Calculated properties

Calculations on Na2LiPaSe4 [P2/m] with r2SCAN+rVV10 yield an electron mass (along b) of 4.4 m_e and an electron mass (along [101]) of 12 m_e. Calculations on tetragonal CaLa12In3 [No. 123] with r²SCAN yield a shear modulus of 16.7 GPa, a Young's modulus of 42.1 GPa, a Poisson ratio of 0.26, a density of 6.22 g/cm³, a hydrostatic bulk modulus of 29.4 GPa and a universal anisotropy index of 0.58. Calculations on orthorhombic LuScS2Cl2 [No. 25] with r2SCAN+rVV10 yield a mean Bader basin volume (Lu) of 13.3 Å³, a mean Bader basin volume (Sc) of 10.1 Å³, a mean Bader basin volume (S) of 28.9 Å³ and a mean Bader basin volume (Cl) of 31.4 Å³. With r²SCAN, we obtain for cubic ZrCoNiSn [No. 216] an interband ε2 (0.5 eV) of 41, an interband ε2 (0.75 eV) of 38, an interband ε2 (1 eV) of 58, an interband ε2 (1.25 eV) of 23, an interband ε2 (1.5 eV) of 17 and an interband ε2 (2 eV) of 15. With r2SCAN+rVV10, we obtain for CsTe4 [P21/c] a distance to the next valence band of 0.44 eV. Calculations on LuF3 [P-3m1] with r²SCAN yield a volume of 13.8 Å³ per atom. Calculations on monoclinic EuNpO4 [No. 15] with r2SCAN+U yield an other spins edge below the valence band top of 1.13 eV and an other spins edge above the conduction band bottom of 1.97 eV. Calculations on monoclinic Sr2YWO6 [No. 12] with r2SCAN+U shifted to the HSE06 gap yield a computed onset above band gap of 1.55 eV, an onset of direct absorption at 10 per μm of 2.86 eV, a direct absorption at 589 nm of 0.29 per μm and an efficiency of an ideal solar cell 0.5 μm thick by direct absorption of 7.8 %. With r2SCAN+rVV10, we obtain for monoclinic La4SiSbTe2 [No. 10] a shear modulus of 33.2 GPa, a Young's modulus of 83.8 GPa, a Poisson ratio of 0.26, a density of 5.98 g/cm³, a hydrostatic bulk modulus of 58.7 GPa and a universal anisotropy index of 1.6. With r2SCAN+rVV10, we obtain for orthorhombic RuBrF3 [No. 65] a computed least direct gap of 1.46 eV. Calculations on tetragonal Li2Mg2PdPtSn2 [No. 115] with r²SCAN yield a nearest neighbours (Li–Mg) of 2.78 Å, a nearest neighbours (Mg–Pt) of 2.78 Å, a nearest neighbours (Li–Sn) of 2.79 Å and a nearest neighbours (Pd–Sn) of 2.79 Å. Calculations on tetragonal Mg2PdCu [No. 123] with r²SCAN yield a bulk modulus of 88 GPa. With r²SCAN, we obtain for trigonal Ho7Co6Sn23 [No. 164] an electrons per atom (filled shells, Ho 5d) of 2.3, a band centre from the Fermi level (filled shells, Ho 5d) of -2.77 eV, an electrons per atom (filled shells, Co 3d) of 8.1, a band centre from the Fermi level (filled shells, Co 3d) of -1.73 eV, an electrons per atom (filled shells, Sn 5s) of 1.4 and a band centre from the Fermi level (filled shells, Sn 5s) of -7.42 eV. Calculations on Tutton salt Rb2Cu(SO4)2·6H2O with r²SCAN yield an energy of formation of -1.32 eV per atom. Calculations on Ca2WMoO6 [C2/m] with r2SCAN+U yield an energy above hull of 45 meV/atom and a density of 6.17 g/cm³. With r²SCAN, we obtain for orthorhombic Ba2PdSi [No. 38] a plasma frequency of 2.00 eV, a rms Fermi velocity of 3.24 ×10⁵ m/s, a resistivity times mean free path of 42.3 ×10⁻¹⁶ Ω m², a lowest plasma frequency of 1.09 eV, a highest plasma frequency of 2.77 eV and a resistivity times mean free path along best axis of 23.9 ×10⁻¹⁶ Ω m². With r²SCAN, we obtain for orthorhombic Sc6Ni2Ru [No. 71] a mean Bader charge (Sc) of 1.22 e, a mean Bader charge (Ni) of -1.84 e and a mean Bader charge (Ru) of -3.06 e. With r²SCAN, we obtain for cubic OsAl [No. 221] a bulk modulus of 257 GPa. Calculations on rhombohedral LaPd2Sb [No. 166] with r²SCAN yield a mean Bader charge (La) of 1.60 e, a mean Bader charge (Pd) of -0.68 e and a mean Bader charge (Sb) of -0.24 e. Calculations on tetragonal HfNbSn [No. 139] with r²SCAN yield a volume of 20.9 Å³ per atom. With r2SCAN shifted to the HSE06 gap, we obtain for orthorhombic GdCoH3 [No. 63] a computed onset above band gap of 0.49 eV, an onset of direct absorption at 10 per μm of 1.27 eV, a direct absorption at 589 nm of 36 per μm and an efficiency of an ideal solar cell 0.5 μm thick by direct absorption of 4.8 %. Calculations on orthorhombic LaBi2RuO8 [No. 65] with r²SCAN yield a unscreened plasma energy of free electrons of 2.43 eV, a least unscreened plasma energy over polarisations of 1.91 eV, a lowest plasmon of 1.41 eV, a width of clear window above plasmon of 0.07 eV, a sunlight absorbed by an opaque piece of 69 % and a daylight through a 10 nm film of 58 %. Calculations on orthorhombic NaPaNpSe4 [No. 74] with r2SCAN+rVV10 yield a net moment of 0.71 μB per atom. Calculations on monoclinic Y2MnCoSi2C [No. 8] with r²SCAN yield a computed band gap of 0.00 eV.